First-principles data

DFT (r2SCAN) run on Sc3CuGa2 (P4/mmm, tetragonal) finished: 3d-projected electron count per Sc site in the occupied bands = 1.9, occupied Sc 3d band center relative to the Fermi level = -1.91 eV, 3d-projected electron count per Cu site in the occupied bands = 9.7, occupied Cu 3d band center relative to the Fermi level = -3.38 eV, 4s-projected electron count per Ga site in the occupied bands = 1.2, occupied Ga 4s band center relative to the Fermi level = -6.63 eV
DFT (r2SCAN) run on CsSeO3F (P21/c, monoclinic) finished: valence-band hole effective mass at an angle of 14° to the reciprocal axis c* = 38 m0, hole effective mass along the b axis = 49 m0
DFT (r2SCAN) run on ThRh4B4 (P42/nmc, tetragonal) finished: unscreened plasma frequency = 3.72 eV, root-mean-square Fermi velocity = 4.26 ×10⁵ m/s, ρ0λ product = 16.1 ×10⁻¹⁶ Ω m², minimum plasma frequency = 2.72 eV, largest intraband plasma frequency = 4.13 eV, electrical resistivity times electron mean free path (ρ·λ) for transport along the best axis = 13.3 ×10⁻¹⁶ Ω m²
r2SCAN shifted to the HSE06 gap+SOC run on CaScNpO6 (P-31c, trigonal) finished: RI (long-wavelength limit) = 2.07, ion-clamped dielectric constant = 4.27, 589 nm refractive index = 2.15, Δn(λ → ∞) = 0.183, birefringence (λ = 589 nm) = 0.205, Vd = 15
DFT (r2SCAN) run on Cr2AlSi3 (P4mm, tetragonal) finished: 3d-projected electron count per Cr site in the occupied bands = 5.6, occupied Cr 3d band center relative to the Fermi level = -1.85 eV, 3p-projected electron count per Al site in the occupied bands = 2.1, occupied Al 3p band center relative to the Fermi level = -4.59 eV, 3p-projected electron count per Si site in the occupied bands = 2.7, occupied Si 3p band center relative to the Fermi level = -4.62 eV
r2SCAN+rVV10 run on CsLi2AcSb2 (P-3m1, trigonal) finished: effective mass of holes in the a–b plane = 0.34 m0, hole effective mass along the c axis = 3.3 m0
hybrid DFT (HSE06) run on Ba3CaGe2O6 (P-3m1) finished: computed smallest direct gap = 3.11 eV, computed E_gap with SO coupling = 3.00 eV
DFT (r2SCAN) run on NiCu5Al2 (P4/mmm, tetragonal) finished: electronic density of states at the Fermi level N(EF) = 0.37 per eV per atom
DFT (r2SCAN) run on Sc6Rh5Ga (Immm) finished: worst-axis ρ0λ = 22.2 ×10⁻¹⁶ Ω m²
DFT (r2SCAN) run on WCo3 (I4/mmm, tetragonal) finished: unscreened free-electron (Drude) plasma energy = 4.53 eV, lowest bare plasma energy over all polarisations = 4.36 eV, lowest plasmon excitation energy = 17.60 eV, solar-weighted absorptance of an optically thick sample = 38 %, visible light transmittance of a 10 nm film = 12 %, energy width ΔE of the hyperbolic window = 0.00 eV
DFT (r2SCAN) run on LaFe2Al2B (P4/mmm, tetragonal) finished: 5d-projected electron count per La site in the occupied bands = 2.4, occupied La 5d band center relative to the Fermi level = -2.24 eV, 4f-projected electron count per La site in the occupied bands = 0.1, occupied La 4f band center relative to the Fermi level = -1.76 eV, 3d-projected electron count per Fe site in the occupied bands = 6.8, occupied Fe 3d band center relative to the Fermi level = -2.39 eV
r2SCAN+rVV10 run on Cs5In(P2Se6)2 (P42/m, tetragonal) finished: electric field gradient (EFG) Vzz at indium nuclei = -7.64 ×10²¹ V/m², asymmetry parameter of the electric field gradient at In = 0.24, In quadrupolar coupling magnitude = 143 MHz, In NQR frequency ν_NQR (highest line) = 23.7 MHz
r2SCAN+rVV10 run on NiBi2 (Pnma, orthorhombic) finished: wavelength of the reflectance dip = 440 nm, dip reflectivity R_dip = 58 %
DFT (r2SCAN) run on Ba3Ir4Ge4 (I-43m, cubic) finished: enthalpy of formation = -0.61 eV per atom
DFT (r2SCAN) run on Ti2CoNi9 (P4/mmm, tetragonal) finished: average volume per atom = 11.2 Å³/atom
DFT (r2SCAN) run on VWPd6 (P-6m2) finished: CIELAB lightness L* = 83, CIE a* = 0.00, CIELAB b* (+ yellow, − blue) = -2, C* (CIELAB color) = 2